Computed values

PET-OMat-S (machine-learned potential) predicts that GaIn5P3As3 (P3m1) has a bulk modulus of 53 GPa. DFT-PBEsol gives Cd2MgTe3 (I-4m2) a density of 5.151 g/cm³, a mean distance to the nearest neighbour of 2.799 Å, a lattice constant a of 4.593 Å, a lattice constant c of 19.31 Å and a mean distance from the Te site to its 4 nearest neighbours of 2.804 Å. DFT-PBE predicts that orthorhombic HfNiSi₂ (Pmn2₁, #31) has a lattice constant a of 3.865 Å, a lattice constant b of 5.694 Å, a lattice constant c of 5.170 Å, a density of 8.562 g/cm³, a mean distance to the nearest neighbour of 2.462 Å and a shortest distance from Ni to its first shell of neighbours of 2.373 Å. DFT-PBEsol gives wolframite-type scandium tantalate (+0.8% isotropic strain within the (100) plane) a longest distance from O to its first shell of neighbours of 2.162 Å and a strain normal to the (100) plane of -0.887 %. PET-OMat-S (machine-learned potential) gives tetragonal CaMgTa₂N₄ (I4̄m2, #119) (-0.75% isotropic strain within the (001) plane) an energy relative to the unstrained cell of 2.211 meV/atom and a mean in-plane stress, positive in tension of -4.325 GPa. EAM (force field) gives monoclinic Co₅Pd₂ (C2/m, #12) (+1.5% isotropic strain within the (100) plane) a volume of 13 Å³ per atom. DFT-PBEsol predicts that orthorhombic niobia (Pmm2, #25) has a calculated band gap of 1.4 eV. As measured, Nb2O5 (U3O8 type) has a band gap of 3.3 eV. DFT-PBEsol predicts that trigonal Ni₅Cu₃In₄ (P3m1, #156) (+2% [0001] uniaxial strain) has a density of states within about 0.4 eV of the Fermi level of 0.553 states/eV per atom, an energy relative to the unstrained cell of 3.092 meV/atom and a uniaxial stress, positive in tension of 3.500 GPa.